Simulation summary

Crystal	Symmetry	Case	Theory	Remark	E_vac − EF [eV]
FeCo5	P-62m	(10-10)-oriented surface, 3.7 Å film	PBEsol	-	4.46
Ti8Nb	I4/mmm	(1 1 0)-oriented surface, 6.1 Å film	vdW-DF3-opt1	-	4.19
Np2Rh2In	P4/mbm	(1 0 0)-oriented surface, 3.7 Å film	r2SCAN	-	2.80
Pd4Ag	Immm	(0 0 1)-oriented surface, 13.8 Å film	PBEsol	-	5.07
Zr2WTiTe8	C2/m	nanosheet, 2 layers	rVV10	-	4.88
FePd2O6	-	nanosheet	PBEsol+SOC	doubtful	7.01
Zr6Mn7	R-3m	(10-11)-oriented surface, 12.5 Å film	HSE06	-	3.32
LaIrAl2	R3m	(11-20) surface, 6.5 Å film	r2SCAN	-	3.75